gaseous GeCl3(OiPr)⁺, doublet, cation of: trichloro(isopropoxy)germane; ωB97X-D3(BJ) (remark: the ion is at best metastable); maximum Hirshfeld spin population on a single Cl atom 0.01; integrated Hirshfeld spin density on the isopropoxy group 0.97
PuNi3-type YIr3, r2SCAN structure; LAK; (ρ₀λ)_a, constant mean free path 16.5 ×10⁻¹⁶ Ω m²; ρλ along the c axis at constant λ 13.4 ×10⁻¹⁶ Ω m²; resistivity × mean free path (constant MFP, based on direction-averaged conductivity) 15.3 ×10⁻¹⁶ Ω m²
amorphous InGaZnO4 cooled from the melt at 3 K/ps, O atom (bonded to 2 In, 1 Ga and 1 Zn; 3.19 Å from the defect) at interstitial H (charge +1; as a hydroxyl; nearest metals Ga at 2.3 Å, Ga at 2.4 Å, In at 2.6 Å, Ga at 3.0 Å and Ga at 3.0 Å); DFT-r2SCAN (remark: not checked against measurements; a learned potential made the glass; without the cell's charged background, about 0.2 eV higher per unit of positive charge; with the core hole its sign may differ); initial-state O 1s core-level shift (CLS) from the mean O binding energy in the defect-free film -0.14 eV; initial-state chemical shift of the O 1s XPS binding energy from the same atom's defect-free value -0.20 eV
AlN(10-10) with full NH2 coverage of the surface Al sites and full H coverage of the surface N sites (one per site), reaction N-H* + ZnEt2 → N-ZnEt* + C2H6 (first ligand exchange), 0.93 nm² cell; r2SCAN+rVV10 (remark: this method missed its lab check on barriers); activation energy from the adsorbed state 0.54 eV; relative energy of the transition state (zero = separated reactants) -0.22 eV; reverse barrier from the adsorbed products 1.62 eV; ΔE‡_overall, largest rise from any state to a subsequent one, desorption step included 0.54 eV
single Fe atom on free-standing ML 1T-ZrS2 with a top-bottom S vacancy pair at the shortest possible separation, where it lands, in a periodic sheet of 46 atoms; r2SCAN+rVV10 (remark: the spin state depends on the k-mesh); ε_HOMO relative to E_vac on the atom's side -5.24 eV; bottom empty electronic level, measured from the vacuum level on the side where the atom sits -5.08 eV
bixbyite In2O3 (space group Ia-3), N_O-Al_In complex, in its lowest form at each charge; DFT-r2SCAN (remark: not checked against measurements); P_min (q = +1, E_F at VBM), lowest principal value of the elastic dipole tensor P_ij (P > 0 for expansion) -14.0 eV; second-largest principal value of the elastic dipole tensor P_ij at q = +1 with the Fermi level at the valence band edge (positive sign for expansion) -8.2 eV; elastic dipole tensor, max. principal value (q = +1, E_F at VBM, > 0 for expansion) -4.9 eV
one N atom replacing one O atom in amorphous Ga-Zn oxide (Ga:Zn atomic ratio 5:1), at an O site originally bonded to Ga at 1.82 Å, Ga at 1.84 Å, Ga at 1.95 Å; DFT-HSE06 (remark: a learned potential made the glass; not checked against measurements, and a related check on crystals missed; a single hole may be bound too weakly; one site in one model; may include the glass's own relaxation; includes a lasting rearrangement of the glass); (+/0) charge transition level below the CBM 0.37 eV; (+/0) charge transition level above the VBM 2.98 eV
an isolated pair of neutral Mo and Ir atoms, lowest electronic state found, positive if the Ir end is positive; scalar-relativistic r2SCAN; dipole at 0.8 Å internuclear separation -3.29 D; dipole at 0.9 Å internuclear separation -3.36 D; dipole at 1 Å internuclear separation -3.51 D; dipole at 1.1 Å internuclear separation -3.63 D; dipole at 1.2 Å internuclear separation -0.48 D; dipole at 1.3 Å internuclear separation -0.48 D
Os (space group P6_3/mmc), unsupported 1.9-nm-thick nanosheet with (10-10) faces, made, 16 atomic layers, both faces Os-terminated and cut 0.79 Å above the next layer, 300 K, current along [1-210]; PBEsol on rescaled r2SCAN geometries (remark: not checked against measurements; functionals differ widely on its moments); width-normalised Sharvin conductance G_Sh/W 28.0 G₀/nm; ballistic conductance per unit cross-sectional area 1.15 ×10¹⁵ S/m²; ballistic conductance per area normalized to the bulk value 0.964; bulk-normalized conductivity (CRTA, same τ as bulk) 0.786
the reaction cyclo[SiSiSi]* → SiSiSi* on Ru(10-15); rev-vdW-DF2; d(Si–Si) at the saddle point for the bond being cleaved 4.16 angstrom; imaginary frequency of the transition state (magnitude, rigid slab) 76 cm-1; q_ads(TS), net Bader charge 0.71 e; zero-point energy contribution to the forward activation barrier -0.01 eV
Al3Nb (space group I4/mmm), Al vacancy, the 2b Al site, D022 structure; RPBE + defect scattering theory (remark: not checked against measurements; only the initial slope, as a whole at.% may add far less; may not be converged with the cell's size); Δρ_0,avg/c in the dilute limit 132 μΩ cm per at.%
clean Ru(0001) vs. amorphous SiO2 with 4.1 OH/nm², initial uptake of bis(ethylcyclopentadienyl)ruthenium after the inhibitor hexamethyldisilazane (100 Pa; a full layer wherever it stays), precursor at 10 Pa; transition-state theory on rev-vdW-DF2//r2SCAN+rVV10 (no better than guessing on published processes) (remark: this method missed its lab check on sticking probabilities; first steps on ideal surfaces, not a film's selectivity; one patch of a glass that a learned potential made; the reference surface relaxed to a lower form; the slab has a lower form; this approach missed its lab check on selectivity; uptake on Ru(0001) is rough; uptake on SiO2 is rough); log10 of the uptake rate ratio of Ru(0001) to SiO2 at 150 °C 43.9; log10 of the uptake rate ratio of Ru(0001) to SiO2 at 250 °C 35.8
clean gold (111) surface, ordered monolayer of the thiol C8H18S (R-SH → RS* + ½ H2, R = octyl), 4.58 molecules per nm², 1 per cell; rev-vdW-DF2 (remark: without the metal adatoms that real thiolates bind; without the herringbone reconstruction); gauche defect count of the molecular tails 0 per cell; mean count of surface attachment bonds 2 per molecule; mean bond length between adsorbate S and surface Au 2.49 angstrom
gaseous Ga(MeCp), name: (methylcyclopentadienyl)gallium; ωB97M-V//ωB97X-D3(BJ); ΔE_relax (cation, neutral geometry → cation geometry) -0.53 eV
interstitial H in amorphous Ga2O3, 32 sampled sites that can trap electrons, Fermi level at the conduction band minimum; DFT-HSE06 (remark: a learned potential made the glass); fraction of sites with stable charge state +1 62 %; fraction of sites with stable charge state -1 38 %
SiHBr adsorbed on Si-terminated C54-TiSi2(111); rev-vdW-DF2; net adsorbate charge (Bader partitioning of the electron density) -0.20 e; work-function difference between the surface with and without the adsorbate, one adsorbate per 1.36 nm² 0.18 eV; top harmonic vibrational frequency of the adsorbed species 2102 cm-1
EtCpH adsorbed on α-cristobalite SiO2(101) with 4.9 single silanols per nm², coverage 0.61 per nm², intact; ωB97M-V//r2SCAN+rVV10 (remark: the same calculation in r2SCAN+rVV10 missed its lab check); adsorbate binding energy E_b (more negative = stronger binding) -0.73 eV
Ir, v_Ir-Cr_Ir complex, in the lowest form on its migration path; RPBE; local magnetic moment on the solute atom 1.3 Bohr magnetons; change in total magnetic moment due to the defect 0.5 Bohr magnetons
the gas-phase reaction Hf(CH3)2Cp2 → Hf(CH3)2Cp + Cp; a collision-limit estimate on ωB97M(2)//PBE0-D3(BJ) with Lindemann falloff (remark: not checked against measurements); upper bound on the rate constant as log10(k/s⁻¹), 300 °C, 100 Pa N2 -19.9
dissociative electron attachment to gas-phase GeBrI2 yielding I⁻ and GeBrI; B2GP-PLYP-D3(BJ)//ωB97X-D3(BJ) (remark: not checked against measurements); thermochemical threshold E_th(0 K) -1.88 eV
one added water molecule (whole or as two hydroxyls) in amorphous In-Zn oxide (In:Zn = 1:5), at a site beside a void where it rests at charge 0 as two hydroxyls, with O bonded to Zn at 1.98 Å, Zn at 2.01 Å, In at 2.25 Å, and O bonded to Zn at 1.98 Å, In at 2.24 Å; HISS (remark: a learned potential made the glass; not checked against measurements, and a related check on crystals missed; one site in one model); energy of the hydroxyl pair with respect to the undissociated molecule -0.91 eV
GaAs (space group F-43m), ordered Al-for-Ga substitution (1 per 8 Ga sites), neutral Ga7AlAs8 cell of symmetry F-43m, in tension along [111], other stresses relaxed; DFT-PBEsol; true stress σ at a tensile strain of 15% 12.9 GPa; true stress σ at a tensile strain of 16.2% 13.0 GPa; true stress σ at a tensile strain of 17.5% 12.9 GPa; true stress σ at a tensile strain of 20% 11.5 GPa
N vacancy near the pseudomorphic Al0.25Ga0.75N/GaN(0001) interface, 4.1 Å into the Al0.25Ga0.75N from interface 2, the N face, (000-1), of GaN against Al0.25Ga0.75N, at a site bonded to 1 Al + 3 Ga; TASK (remark: one site in one model; the same calculation in HSE06 missed its lab check); U_eff (q = +2) -0.18 eV; U_eff (q = +1) 2.90 eV; U_eff (q = 0) 0.17 eV
F atom loss from gaseous C6F14 to form CF3CF2CFCF2CF2CF3, parent molecule: perfluorohexane; B2GP-PLYP-D3(BJ)//ωB97X-D3(BJ) (remark: not checked against measurements); energy required to break the bond at T = 0 K 4.71 eV